DFT results

Formula	Space group	System	Functional	Density of states within about 0.4 eV of the Fermi level [states/eV per atom]
Be5Fe	F-43m	treated as non-magnetic	mTASK	0.603